Calculated properties

When an O atom (bonded to 2 Ga and 1 Zn; 1.83 Å from the defect) at interstitial H (charge -1; as a hydroxyl; nearest metals Ga at 2.4 Å, Zn at 2.5 Å, Zn at 2.5 Å, Zn at 2.9 Å and Ga at 3.1 Å) in a-InGaZnO4 at a low density of 5.53 g/cm³ is calculated with DFT (r2SCAN) (remark: such values missed their lab check; a learned potential made the glass; it may ionize in a larger cell; metals trap two of the electrons, and in HSE06 such forms are almost never as stable as charge +1; includes a lasting rearrangement of the glass), the nuclear quadrupole coupling constant C_Q of ¹⁷O is 3.22 MHz and the asymmetry parameter η of the electric field gradient tensor is 0.45.
When an O atom (bonded to 3 In and 1 Zn; 3.35 Å from the defect) at an O vacancy holding one H (charge +1; as H on metal; the missing O was bonded to 1 In, 1 Ga and 2 Zn; nearest metals Zn at 1.8 Å, Zn at 2.1 Å, In at 2.5 Å, Ga at 2.9 Å and Zn at 3.4 Å) in In-Ga-Zn oxide (amorphous, 4:2:3 metal atomic ratio) is calculated with LAK on r2SCAN geometries (remark: such values missed their lab check; a learned potential made the glass; the sign means little, as η is near 1), the nuclear quadrupole coupling constant C_Q of ¹⁷O is 2.10 MHz.
We ran LAK on r2SCAN geometries on an O atom (bonded to 3 In and 1 Zn at 1.88 to 2.28 Å) in In-Ga-Zn oxide (amorphous, 3:1:2 metal atomic ratio) (melt-quench model no. 6, without defects) (remark: such values missed their lab check; a learned potential made the glass) and found that its nuclear quadrupole coupling constant C_Q of ¹⁷O is -2.64 MHz.
When an O atom (bonded to 2 In and 2 Ga at 1.90 to 2.15 Å) in amorphous In-Ga mixed oxide with a molar In-to-Ga ratio of 1:1 (melt-quench model no. 2, without defects) is calculated with LAK on r2SCAN geometries (remark: such values missed their lab check; a learned potential made the glass), the nuclear quadrupole coupling constant C_Q of ¹⁷O is 1.66 MHz.
When an O atom (bonded to 4 In; 2.21 Å from the defect) at interstitial H (charge -1; as a hydroxyl; nearest metals In at 2.6 Å, In at 2.7 Å, In at 2.7 Å, In at 2.8 Å and In at 2.9 Å) in am-In2O3 is calculated with DFT (r2SCAN) (remark: such values missed their lab check; a learned potential made the glass; it may ionize in a larger cell; metals trap two of the electrons, and in HSE06 such forms are almost never as stable as charge +1), the nuclear quadrupole coupling constant C_Q of ¹⁷O is 1.31 MHz and the asymmetry parameter η of the electric field gradient tensor is 0.77.
When an O atom (bonded to 1 In, 1 Ga and 2 Zn at 1.94 to 2.14 Å) in In-Ga-Zn oxide (amorphous, 1:1:2 metal atomic ratio) (melt-quench model no. 5, without defects) is calculated with DFT (r2SCAN) (remark: such values missed their lab check; a learned potential made the glass), the nuclear quadrupole coupling constant C_Q of ¹⁷O is 2.85 MHz and the asymmetry parameter η of the electric field gradient tensor is 0.76.
We ran HSE06 on r2SCAN geometries on an O atom (bonded to 3 In and 1 Zn at 2.07 to 2.23 Å) in amorphous In-Ga-Zn oxide (In:Ga:Zn = 5:1:3) (defect-free, quenched sample 3) (remark: such values missed their lab check; a learned potential made the glass) and found that its nuclear quadrupole coupling constant C_Q of ¹⁷O is 2.30 MHz.
We ran LAK on r2SCAN geometries on an O atom (bonded to 3 In at 2.12 to 2.18 Å) in amorphous In-Zn mixed oxide with a molar In-to-Zn ratio of 5:1 (melt-quench model no. 1, without defects) (remark: such values missed their lab check; a learned potential made the glass) and found that its nuclear quadrupole coupling constant C_Q of ¹⁷O is 5.45 MHz.